According to r2SCAN+rVV10, a surface Ge atom (bonded to 3 Ge, and to Cl of the adsorbate; 0.6 Å below the adsorbate-free surface's top heavy atom) beside intact adsorbed TiCl4 on bare Ge(100) p(2×2) surface with tilted dimers (coverage 0.78 per nm²) has a shortest bond length Ge-Ge of 2.47 Å, a longest bond length Ge-Ge of 2.59 Å and a bond length Ge-Cl (to the adsorbate) of 2.44 Å.